First-principles data

| Crystal | Space group | Case | Functional | Remark | Result |
|---|---|---|---|---|---|
| van der Waals stack of 5 MoS₂ sheets in the order AbA, CaC, AcA, CaC, AbA | - | bottom-up stacking notation, uppercase anions | r2SCAN+rVV10 | not checked against measurements | difference in mean electrostatic potential at the atomic sites (layer 5 minus layer 4, counted from the bottom) -62.0 mV; areal density of electrons transferred upward from layer 4 to layer 5 1.79 ×10¹² cm⁻² |
| interstitial H at the coincidence interface of tetragonal MoSi2(110) with Ti(0001) | - | areal solute density 1/0.71 nm⁻², commensurate 4:9 surface cells, θ = 0.1°, ε(Ti) = 2.8%, 2.5% | RPBE | the same calculation in r2SCAN missed its lab check; an idealized interface, with no sites tried inside the Ti; the conductor would break within itself first | Rice-Wang ΔW_sep per solute, solute retained on the cleaved Ti surface (< 0 embrittling) -0.57 eV |
| α-Al₂O₃ | - | Mn_{Al} | DFT (r2SCAN) | - | unpaired electron count at charge +1 3; unpaired electron count at charge 0 4; unpaired electron count at charge -1 5; on-site magnetic moment of Mn in the +1 charge state, integrated over the PAW sphere 2.83 μ_B; on-site magnetic moment of Mn in the 0 charge state, integrated over the PAW sphere 3.67 μ_B; on-site magnetic moment of Mn in the -1 charge state, integrated over the PAW sphere 4.47 μ_B |
| tetragonal (P42/nmc) Hf0.5Zr0.5O2 with Dy on 18.8% of the cation sites and compensating vacancies on 4.69% of the O sites | - | stress-free, one quasi-random Hf13Zr13Dy6O61 cell | r2SCAN+rVV10 | the tetragonal cell is distorted, and is tetragonal only on average; nearer to cubic than to tetragonal | mean Z* of Dy 3.99 e; mean Z* of Hf 5.25 e; mean Z* of Zr 5.34 e; mean Z* of O -2.65 e |
| amorphous InGaZnO₄ (a-InGaZnO₄) | - | Ga atom (bonded to 4 O; to 5 O without the defect; 3.78 Å from the defect) at an O vacancy holding one H (charge -1; as H on metal; the missing O was bonded to 1 Ga and 2 Zn; nearest metals Ga at 1.8 Å, Zn at 2.1 Å, In at 2.5 Å, Zn at 3.0 Å and Zn at 3.4 Å) | DFT (r2SCAN) | such values missed their lab check; a learned potential made the glass; metals trap two of the electrons, and in HSE06 such forms are almost never as stable as charge +1; includes a lasting rearrangement of the glass | ⁷¹Ga quadrupolar coupling constant C_Q 16.8 MHz; quadrupolar asymmetry 0.71 |
| aqueous half-reaction [MnF4(H2O)2]⁻ + e⁻ ⇌ [MnF4(H2O)2]²⁻ | - | - | ωB97M-V/SMD//B3LYP-D4 with 12 explicit outer waters | the method's mean absolute error on like measurements is 0.19 V | standard half-cell reduction potential versus SHE 0.52 V |
| short-circuited HfN(111)/Hf₀.₅Zr₀.₅O₂(001)/HfN(111) capacitor with a polar Pca2_1 film and Hf-terminated electrodes | - | thickness: 8 cation planes, alloy: ordered, electrodes: HfN (B1) strained to the film, model: abrupt single-domain, P reference: cubic fluorite | PBEsol on r2SCAN+rVV10 geometries | not checked against measurements; the electrode is strained by up to 5.3%; the film became distorted at an interface | out-of-plane electric field E_film (negative if opposed to the polarization P) -1.6 MV/cm |
| XeF₂ adsorption on chlorinated monoclinic HfO₂(-111) bearing 2.3 μ1-Cl and 6.9 μ2-Cl per nm² | - | coverage 0.76 per nm², reacted: split into Xe (unbound) and 2 × F (on Hf), 2 Xe-F bonds opened | RPBE-D3//r2SCAN+rVV10 | not checked against measurements; other products may be lower | adsorption energy with surface reaction, referenced to the gas-phase molecule (exothermic negative) -3.16 eV |
| AlN(0001), with NH2 on three in four of the top Al atoms and NH3 on the rest | - | surface N atom (bonded to 3 H and Al; donating an H bond to Cl, donating 2 H bonds to N; 0.1 Å below the adsorbate-free surface's top heavy atom) beside reacted HCl (split into Cl (with no bond to the surface) and H (on N)), coverage 1.00 per nm² | r2SCAN ΔSCF on r2SCAN+rVV10 geometries | its lab check passed, but had no case like this; the slab has an unscreened polarization field; the slab's own field lowers the top's lines by roughly 0.55 eV against the substrate's; other products may be lower | nitrogen 1s ionisation energy referred to the adsorbate-free surface's vacuum level after calibration against a single measured line 402.96 eV; N 1s binding energy shift relative to the substrate peak 2.26 eV; N 1s initial-state shift vs. the substrate line 1.17 eV |
| Si₂ON₂ | Cmc2₁ | As_{Si}, dopant-favourable growth limit, (Δμ_As, Δμ_Si) = (0, -1.69) eV with respect to the elements | r2SCAN with HSE06 band edges | an unsure finite-size correction; not checked against measurements | formation energy (charge -3, Fermi level at VBM) 19.59 eV; formation energy (charge -4, Fermi level at VBM) 26.10 eV |
| B2 RuSc | Pm-3m | at the r2SCAN equilibrium geometry | LAK + Boltzmann transport with a constant mean free path | the same calculation in r2SCAN missed its lab check | normal Hall coefficient at 295 K (low field, negative for n-type conduction) 0.883 ×10⁻¹⁰ m³/C |
| aqueous [Ru(HO2)(OH)3(H2O)2] | - | octahedral, triplet, ligand bound by 1 O, protonated at O; ligand, in any protonation state: peroxide | ωB97M-V/SMD//B3LYP-D4 with no outer waters | - | IAO charge on Ru 1.63 e; q_IAO(HO₂ ligand) -0.45 e; mean q_IAO per OH ligand -0.50 e; ⟨q_IAO⟩ of the H₂O ligands 0.16 e; maximum hydrogen IAO charge 0.442 e; spin density condensed to the ruthenium atom 1.60 |
| zinc-blende GaP | - | Moᵢ, Δμi = 0 for all elements, relative to the elemental phases | hybrid DFT (HSE06) | a lower state may be missing; a hybrid suits this metal reservoir poorly; not checked against measurements | E_form (EF at midgap) 3.56 eV; equilibrium charge state for a mid-gap Fermi level 0.00 e; formation energy (charge +2, Fermi level at VBM) 2.10 eV; formation energy (charge +1, Fermi level at VBM) 2.55 eV; formation energy (charge 0, Fermi level at VBM) 3.56 eV |
| gaseous MnO2F | - | name: fluorodioxomanganese | ωB97M-V//ωB97X-D3(BJ) | a ground state's spin is unsure | O 2p component of the MO hosting the attached electron after geometry relaxation of the anion 73 %; Mn 3d component of the MO hosting the attached electron after geometry relaxation of the anion 25 %; root-mean-square radius of the excess electron's orbital at the optimized anion geometry 1.3 angstrom |
| chlorine substituting for oxygen in amorphous indium gallium zinc oxide (In:Ga:Zn = 1:4:1) | - | charge +1, as a chloride ion, with Cl bonded to Ga at 2.25 Å, Ga at 2.64 Å, In at 2.89 Å | DFT (r2SCAN) | a learned potential made the glass | highest harmonic wavenumber of the defect with the host atoms frozen 279 cm⁻¹; Bader partial charge on that chlorine -0.63 e |
| B1 MgO | - | S_{O}, total magnetization (μB): 0 for q = +4, 1 for q = +3 | DFT (r2SCAN) | one charge is never the lowest (negative U); the spin is unsure; an unsure charge correction; one vibration describes it poorly; one charge would lose its carrier to a band; such barriers missed their lab check, and real ones can be far lower | classical thermal barrier for hole capture from the 1D configuration-coordinate model, starting charge state +3 1.46 eV |
| elementary step CH₂C(CH₂)CHO* + O* → CH₂C(CH₂)CO* + OH* on Ru(0001) | - | - | non-spin-polarized r2SCAN+rVV10//rev-vdW-DF2 | the same calculation in rev-vdW-DF2 missed its lab check; these minima needn't be the lowest | forward reaction barrier relative to the local minimum directly before the TS 1.222 eV; activation energy for the back reaction from the local minimum just after the saddle point 0.996 eV |
| gas-phase dissociative electron attachment e⁻ + GeMe2(NMe2) → GeMe(NMe2)⁻ + CH3 | - | - | ωB97M-V//ωB97X-D3(BJ) | not checked against measurements | thermodynamic threshold energy at 0 K 1.39 eV |
| bare Cu(111) | - | reaction HfCp(NMe2)3 → Hf(C5H5)(NMe2)2* + NMe2* (HfCp(NMe2)3 = (cyclopentadienyl)tris(dimethylamido)hafnium) at a full inhibitor layer of butyl(dimethylamino)dimethylsilane (bound by SiMe2(nBu)(NMe2) → SiC8H20N* + ½ H2; 1.3 per nm²), 1.48 nm² cell | r2SCAN+rVV10 | the inhibitors move aside, over an unknown barrier | Bader net atomic charge of the reacting Hf at the saddle point 2.22 e; Bader net atomic charge of the reacting N at the saddle point -1.14 e |
| the aqueous cleavage of the Ge-O bond of Ge(OH)3-OGe(OH)3 (a cluster model of GeO2) by acid hydrolysis with H3O⁺ | - | 3 further explicit waters, etchant at 1 mol/L, associative path | PBE0-D3(BJ)/SMD//B3LYP-D4 | this method missed its lab check; in ωB97M-V/SMD it lies below a neighboring minimum, so is no barrier from that side; probably too high, as the hydronium must stay beside the bond | ΔG of TS1 for Ge-O bond formation at 25 °C with respect to the separate reactants 34.0 kJ mol⁻¹; TS2 free energy referenced to the free reactants (H-transfer step, T = 25 °C) 45.8 kJ mol⁻¹ |
| gas-phase dissociative electron attachment e⁻ + Me2S2 → CH3SSCH2⁻ + H | - | parent molecule: dimethyl disulfide | ωB97M-V//ωB97X-D3(BJ) | not checked against measurements | thermodynamic threshold energy at 0 K 2.58 eV |
| surface-bound CH₃CH(CH₂)CH₃ on the mixed Al/Ni-terminated (110) plane of NiAl | - | in-plane cell area 0.94 nm² | optB88-vdW//rev-vdW-DF2 | not checked against measurements | average formation energy per adsorbate at a coverage of 1.1 nm⁻², relative to gas-phase CH₄ and H₂ 2.52 eV; average formation energy per adsorbate at a coverage of 2.1 nm⁻², relative to gas-phase CH₄ and H₂ 2.43 eV; average formation energy per adsorbate at a coverage of 3.2 nm⁻², relative to gas-phase CH₄ and H₂ 2.43 eV; average formation energy per adsorbate at a coverage of 4.3 nm⁻², relative to gas-phase CH₄ and H₂ 2.41 eV; average formation energy per adsorbate at a coverage of 5.3 nm⁻², relative to gas-phase CH₄ and H₂ 2.76 eV |
| wurtzite GaN with Mg on 2.08% of the cation sites and O on 2.08% of the anion sites | - | 0 GPa, Ga₄₇MgN₄₇O quasirandom supercell, single configuration, one polar domain | DFT (LDA) | not checked against measurements | elastic tensor component C11 360 GPa; elastic tensor component C12 137 GPa; elastic tensor component C13 101 GPa; elastic tensor component C33 399 GPa; elastic tensor component C44 94 GPa |
| pristine NiSi(010) in the Pnma setting with b as the smallest lattice parameter | - | surface Ni atom (bonded to 4 Si, and to C of the adsorbate; 0.3 Å above the adsorbate-free surface's top heavy atom) beside reacted Cr(CO)6 (split into C5CrO5 (on Ni and Si) and CO (on Ni)), surface concentration Γ = 0.89 nm⁻² | r2SCAN on r2SCAN+rVV10 geometries | the thin slab distorts; the surface is metastable, as it has a lower form; other products may be lower | ground-state q_Bader(Ni) -0.28 e; final-state partial charge on Ni from Bader analysis, including the charge of the core hole 0.04 e |
| β-Ga2O3 (C2/m) with Si on 4.17% of the Ga sites (1.6×10²¹ cm⁻³) | - | periodic array of neutral dopants, site beside 4 O, at the undoped r2SCAN lattice, site symmetry m, no spin-orbit coupling | LAK on r2SCAN geometries | the same calculation in HSE06 missed its lab check | rigid-band optical effective mass of the undoped host along the a axis at the same electron density 0.498 m0; electron optical effective mass along b from the rigid bands of the pristine host at equal carrier density 0.478 m0; electron optical effective mass perpendicular to both a and b from the rigid bands of the pristine host at equal carrier density 0.475 m0 |
| Al₂Cu | I4/mcm | Ti_{Al} | DFT (r2SCAN) | not checked against measurements | formation energy relative to the most stable Ti site in the extreme Cu-rich limit, where a native defect has zero formation energy 0.00 eV; formation energy relative to the most stable Ti site in the extreme Al-rich limit, where a native defect has zero formation energy 0.00 eV; formation energy relative to the most stable Ti site, at the midpoint of the chemical potential range 0.00 eV |
| Li | Im-3m | - | DFT (PBEsol) | not checked against measurements | ballistic conductance per unit area across the (001) plane 0.796 ×10¹⁵ S/m²; ballistic conductance per unit area across the (110) plane 0.789 ×10¹⁵ S/m²; ballistic conductance per unit area across the (111) plane 0.816 ×10¹⁵ S/m²; ⟨G/A⟩ in the ballistic limit, averaged over all plane normals 0.797 ×10¹⁵ S/m² |
| gas-phase dissociative electron attachment e⁻ + SiH2(NMe3) → SiH(NMe3)⁻ (as loosely held pieces) + H | - | - | r2SCAN-D4//ωB97X-D3(BJ) | not checked against measurements; a ground state's spin is unsure | thermodynamic threshold energy at 0 K 2.96 eV |
| gas-phase DEA reaction CoI₂ + e⁻ → CoI⁻ + I | - | - | ωB97M-V//ωB97X-D3(BJ) | not checked against measurements; a ground state's spin is unsure | thermodynamic threshold energy at 0 K 1.30 eV |
| surface reaction AlH(CH₃)₂F(ads) + IrF₅(ads) → Ir(CH₃)F₅(ads) + AlH(CH₃)F(ads) on Al/Ir-terminated IrAl(110) | - | - | RPBE//rev-vdW-DF2 | this method puts whole depositions too far uphill; a bond is so stretched that an adsorbate may be little more than its pieces | reaction energy relative to isolated adsorbed species, without coadsorbate interactions 0.38 eV |
| alpha-cristobalite SiO₂ (101) surface carrying 4.9 × 10¹⁴ single silanols/cm² | - | band of the bend of OH bonded to Si (one mode per cell) at the reacting site before the step Hf-O-H* + SiCl4 → Hf-O-SiCl3* + HCl (earlier: HfCl4 binds at O-H and loses Cl as HCl, then H2O replaces the grafted group's Cl with OH, releasing HCl (three times)), in-plane cell area of 1.6 nm² | DFT (PBEsol) | such values missed their lab check in r2SCAN+rVV10 | harmonic wavenumber 1106 cm⁻¹ |
| gas-phase metathesis [NiCl₂(tmeda)] + AlH₃ → [NiHCl(tmeda)] + AlH₂Cl | - | tmeda: tetramethylethylenediamine | ωB97X-D3(BJ) | a ground state's spin is unsure | r(Ni–H) for the bond formed in the first product 1.56 angstrom; Mayer bond order (MBO) of the newly formed Ni–H bond in the first product 0.90; q_Ni (Hirshfeld, product 1) 0.18 e |